Simulation summary

At the PBEsol level, Sr2AuO2Br (R-3m) (in the Sr2AgO2Br lattice) shows a static εr of 9.